Calculated properties

compound & case & method & remark & result \\
\hline
Si$_{0.5}$Ge$_{0.5}$(100)-(2×1) with one H per dimer atom & etch step (*Ge)2(*SiH)GeH + HCl(g) → (*Ge)2(*SiH)GeCl + H2(g) (HCl replacing H), 1.22 nm² supercell & ωB97M-V//r²SCAN+rVV10 with a CCSD(T) cluster correction & r2SCAN+rVV10 missed its lab check on barriers; one random arrangement of the alloy & activation barrier (from the adsorbed state) 1.43 eV; transition-state energy (relative to the separated reactants) 1.22 eV; reverse barrier (from the adsorbed products) 1.87 eV; overall barrier (largest rise from any state to a later one, desorption included) 1.43 eV \\
clean AlN(0001)-2×2 with Al adatoms & reaction GeH4(g) → GeH3* + H* (dissociative adsorption; GeH3 goes to the Al rest atom and H to the Al adatom) at an adatom and the nearest rest atom (bare Al and bare Al), 1.00 nm² cell & ωB97M-V//r²SCAN+rVV10 & r2SCAN+rVV10 missed its lab check on barriers; one fragment hasn't reached its own site & activation barrier (from the adsorbed state) 0.33 eV; transition-state energy (relative to the separated reactants) -0.28 eV; overall barrier (largest rise from any state to a later one) 0.33 eV \\
bare Ge(100), with buckled dimers (p(2×2)) & reaction PH3 → PH2* + H*, 1.28 nm² cell & optB88-vdW//r²SCAN+rVV10 & r2SCAN+rVV10 missed its lab check on barriers; a lower path may exist & activation barrier (from the adsorbed state) 0.68 eV; transition-state energy (relative to the separated reactants) -0.16 eV \\
amorphous InGaZnO4 with 6.9 OH per nm² & etch step HF(g) → F (on 1 Ga) + H (on 1 O) (HF splitting its H-F bond, starting over Ga and O), 1.16 nm² cell & RPBE//r²SCAN+rVV10 & not checked against measurements; one patch of a glass that a learned potential made; the surface is metastable, as it has a lower form & activation barrier (from the adsorbed state) 0.47 eV; transition-state energy (relative to the separated reactants) -0.04 eV; reverse barrier 0.27 eV \\
bare Cu(111) & reaction Ru(EtCp)2 → C14H17Ru* + H* (by C-H scission; Ru(EtCp)2 = bis(ethylcyclopentadienyl)ruthenium), 0.88 nm² cell & r²SCAN+rVV10 & this method missed its lab check on barriers; crowded by its periodic images & activation barrier (from the adsorbed state) 1.07 eV; transition-state energy (relative to the separated reactants) -0.04 eV \\
otherwise hydrogen-terminated Si(110) surface & reaction Si2H6(g) → Si2H5* + H* (dissociative adsorption) at two bonded surface atoms (bare Si and bare Si), 1.25 nm² supercell & HSE06-D3(BJ)//r²SCAN+rVV10 & r2SCAN+rVV10 missed its lab check on barriers & activation barrier (from the adsorbed state) 0.29 eV; transition-state energy (relative to the separated reactants) -0.37 eV; reverse barrier 2.20 eV; overall barrier (largest rise from any state to a later one) 0.29 eV \\
monoclinic ZrO$_{2}$($\bar{1}$11), hydroxylated (4.5 bridging OH per nm²) & reaction C5H7O2* + H2 → Hacac + H* at a full inhibitor layer of acetylacetone (enol) (bound by Hacac + OH* → C5H7O2* + H2O; 3.0 per nm²), surface cell area 1.33 nm² & HSE06-D3(BJ)//r²SCAN+rVV10 & r2SCAN+rVV10 missed its lab check on layers' densities and losses & activation barrier (from the adsorbed state) 2.20 eV; transition-state energy (relative to the separated reactants) 2.16 eV; reaction energy (from the separated reactants to the adsorbed products) 1.95 eV; reaction energy (from the separated reactants to the separated products) 2.65 eV; desorption energy of the gaseous product 0.71 eV \\
β-Si3N4(0001) with 6.0 Si-H and 6.0 NH per nm² & reaction RuO4 → RuO4(H)* (in which the surface's Si-H bond parts, with what it took from the surface in brackets), 1.50 nm² cell & optB88-vdW//r²SCAN+rVV10 & r2SCAN+rVV10 missed its lab check on barriers; an electron probably moves on adsorption; the path was followed in a higher electronic state & activation barrier (from the adsorbed state) 0.43 eV \\
clean (100) surface of TiN & reaction MoO2Cl2 → MoO2Cl2* (between the inhibitors) at a full inhibitor layer of pivalic acid (bound by tBuCOOH → C5H9O2* + ½ H2; 3.9 per nm²), less one molecule per cell,, surface cell area 1.78 nm² & r²SCAN+rVV10 & not checked against measurements; the adsorbed precursor is ionized, so this holds only at about one per cell; the top may be a constrained point on the way into the layer & activation barrier (from the adsorbed state) 0.21 eV \\
clean (001) surface of C54-type TiSi$_{2}$ & reaction Ru(dmpd)2 → Ru(dmpd)* + dmpd* (with further changes of bonds; Ru(dmpd)2 = bis(2,4-dimethylpentadienyl)ruthenium), surface cell area 1.57 nm² & RPBE//r²SCAN+rVV10 & r2SCAN+rVV10 missed its lab check on barriers; a higher saddle may lie on the way; crowded by its periodic images; includes a rearrangement of the surface; other bonds change too; the adsorbed molecule has a nearly broken bond; the saddle may be that of another motion; the slab has a lower form & activation barrier (from the adsorbed state) 1.38 eV \\
α-cristobalite SiO$_{2}$ cut along the (101) plane and hydroxylated to 4.9 Q³ Si–OH groups per nm² & etch step (*O)3Si(SH) + HF(g) → (*O)2SiF(SH) + *OH (HF breaking the Si-O back bond), cell area 1.63 nm² & HSE06-D3(BJ)//r²SCAN+rVV10 & r2SCAN+rVV10 missed its lab check on barriers & activation barrier (from the adsorbed state) 1.41 eV; transition-state energy (relative to the separated reactants) 0.88 eV; reverse barrier 0.25 eV; overall barrier (largest rise from any state to a later one) 1.41 eV \\
4H-SiC(0001) with single-bilayer steps and hydrogen passivation everywhere but the reaction site & reaction Cl* + H* → HCl(g) (recombinative desorption) at an atom of a step's edge and the lower terrace's nearest (C-Cl and Si-H), 2.62 nm² supercell & HSE06-D3(BJ)//r²SCAN+rVV10 & r2SCAN+rVV10 missed its lab check on barriers & activation barrier 2.65 eV; reverse barrier (from an intermediate) 0.33 eV; overall barrier (largest rise from any state to a later one, desorption included) 2.71 eV \\
clean Ge(001) 2×1 & reaction Sb (adatom) + Ge (top layer) → Sb (top layer) + Ge (adatom) (an adatom's exchange into the top layer), 2.56 nm² supercell & RPBE//r²SCAN+rVV10 & not checked against measurements & activation barrier 0.71 eV; reverse barrier 1.02 eV \\
a-TiO$_{2}$ (4.1 OH/nm²) & reaction O-H* + Hf(MeCp)2Me(OMe) → O-Hf(MeCp)2Me* + MeOH (Hf(MeCp)2Me(OMe) = methoxo(methyl)bis(methylcyclopentadienyl)hafnium), surface cell area 1.46 nm² & optB88-vdW//r²SCAN+rVV10 & r2SCAN+rVV10 missed its lab check on barriers; one patch of a glass that a learned potential made & activation barrier (from the adsorbed state) 0.44 eV; transition-state energy (relative to the separated reactants) -1.24 eV \\
RuAl(110) with 4.0 F per nm² on its terrace & etch step *AlF2 + *F → AlF3(g) (the Al is an adatom, and takes F from the terrace), 1.00 nm² cell & rev-vdW-DF2//r²SCAN+rVV10 & not checked against measurements; its electronic state is in doubt; r2SCAN+rVV10's magnetism here may be an artefact & activation barrier 0.32 eV; reverse barrier (from the adsorbed products) 0.60 eV; overall barrier (largest rise from any state to a later one, desorption included) 1.58 eV \\
F-terminated wurtzite ZnO(10$\bar{1}$0) with 11.9 F/nm² & ligand transfer F* + SnCl4 → Cl* + SnFCl3, which hands Cl to a top Zn atom (originally bonded to 4 F and 1 O), 1.34 nm² supercell & rev-vdW-DF2//r²SCAN+rVV10 & r2SCAN+rVV10 missed its lab check on barriers; a higher saddle may lie on the way; much of the barrier may be the way back from a partly reacted state; the surface is metastable, as it has a lower form & activation barrier (from the adsorbed state) 0.61 eV; transition-state energy (relative to the separated reactants) -0.07 eV; reverse barrier (from the adsorbed products) 0.82 eV; overall barrier (largest rise from any state to a later one, desorption included) 0.68 eV \\
bare Pt(111) slab & reaction HfCp2Cl2 → C10H9Cl2Hf* + H* (by C-H scission; HfCp2Cl2 = dichlorobis(cyclopentadienyl)hafnium), surface cell area 1.07 nm² & r²SCAN+rVV10 & this method missed its lab check on barriers; a lower path may exist; a lower, reacted state exists; its electronic state is in doubt & activation barrier (from the adsorbed state) 0.44 eV \\
MgAl$_{2}$O$_{4}$ in the amorphous state & reaction Al-O + H2O → Al-OH + H-O of one molecule with one Al-O bond, via the lowest-energy TS located among the bonds studied & r²SCAN on r²SCAN+rVV10 geometries & barely checked against measurements; a learned potential made the glass; probably about 0.2 eV too low, to judge by coupled cluster on molecules; the search is unsure in glasses with a metal; the molecule may have easier ways to react; includes the molecule's move from another atom, where it may react more easily & activation barrier (from the molecule's lowest state beside the bond) 0.52 eV \\
clean GaN(0001)-2×2 with Ga adatoms & reaction N2H4(g) → N2H3* + H* (dissociative adsorption; N2H3 goes to the Ga rest atom and H to the Ga adatom) at an adatom and the nearest rest atom (bare Ga and bare Ga), 1.05 nm² cell & r²SCAN+rVV10 & this method missed its lab check on barriers & activation barrier (from the adsorbed state) 1.12 eV; transition-state energy (relative to the separated reactants) -0.78 eV; reverse barrier 0.61 eV \\
(0001) face of ruthenium with atomic oxygen adsorbed in one of every four hcp hollows (2×2 periodicity) & reaction aniline → C6H7N* (in which its C bonds to the surface's O), surface cell area 1.01 nm² & rev-vdW-DF2//r²SCAN+rVV10 & r2SCAN+rVV10 missed its lab check on barriers & activation barrier (from the adsorbed state) 1.04 eV; transition-state energy (relative to the separated reactants) -0.51 eV \\
Ta$_{2}$O$_{5}$ in the amorphous state & reaction Ta-O + NH3 → Ta-NH2 + H-O of one molecule with one Ta-O bond, for one 2.04 Å Ta–O bond chosen for its low-energy transition state, attacked Ta coordinated by 6 O, leaving O by 2 Ta, Ta–O–Ta angle 159° & rev-vdW-DF2 on r²SCAN+rVV10 geometries & barely checked against measurements; a learned potential made the glass; other bonds change too; probably about 0.2 eV too low, to judge by coupled cluster on molecules; the search is unsure in glasses with a metal; the attacked bond doesn't fully break; a higher saddle may lie on the way & activation barrier (from the molecule's lowest state beside the bond) 0.68 eV \\
amorphous Al2O3 with 7.2 OH per nm² & reaction C11H19O2* + H* → Hthd at a full inhibitor layer of 2,2,6,6-tetramethyl-3,5-heptanedione (enol) (bound by Hthd + OH* → C11H19O2* + H2O; 1.8 per nm²), 1.11 nm² cell & HSE06-D3(BJ)//r²SCAN+rVV10 & r2SCAN+rVV10 missed its lab check on layers' densities and losses; crowded by its periodic images; one patch of a glass that a learned potential made; the slab has a lower form & activation barrier 1.41 eV \\
bare W(110) slab & reaction AlMe2(OiPr) → AlMe(OiPr)* + Me* (AlMe2(OiPr) = isopropoxodimethylaluminium), surface cell area 1.13 nm² & optB88-vdW//r²SCAN+rVV10 & r2SCAN+rVV10 missed its lab check on barriers; an unconfirmed saddle & activation barrier (from the adsorbed state) 0.04 eV; transition-state energy (relative to the separated reactants) -2.54 eV \\
clean (001) facet of m-HfO$_{2}$ & etch step CF3I(g) → CF3 (on 1 O) + I (on 2 Hf) (CF3I breaking its C-I bond), 1.06 nm² supercell & ωB97M-V//r²SCAN+rVV10 & not checked against measurements; the surface is metastable, as it has a lower form & activation barrier (from the adsorbed state) 2.02 eV; transition-state energy (relative to the separated reactants) 1.27 eV; reverse barrier 4.58 eV; overall barrier (largest rise from any state to a later one) 2.02 eV \\